1. anatase TiO2 (I41/amd) with Ta on 6.25% of the Ti sites (1.8×10²¹ cm⁻³), periodic array of neutral dopants, at the undoped r2SCAN lattice, no spin-orbit coupling: TASK on r²SCAN geometries (remark: the same calculation in HSE06 missed its lab check) E<sub>F</sub> − E<sub>VBM</sub> 3.608 eV, optical (conductivity) effective mass of electrons 1.12 mₑ, unscreened Drude plasma energy 1.50 eV